According to HSE06, the vacancy–W complex ($\mathrm{Vac_{In}}$–$\mathrm{W_{In}}$) in GaInO$_{4}$Zn (space group #10) (Ga and Zn ordered in rows, charge +1, spin 1/2, on the In site with 6 O at a mean 2.19 Å and the In site with 6 O at a mean 2.19 Å, about C1 symmetry, nucleus: In with 6 O at 2.14 to 2.22 Å, 5.06 Å from the atom with the most spin) (remark: the sign means little, as η is near 1) has a quadrupolar coupling constant C$_{Q}$ of ¹¹⁵In of 157 MHz and a η$_{Q}$ of 0.94.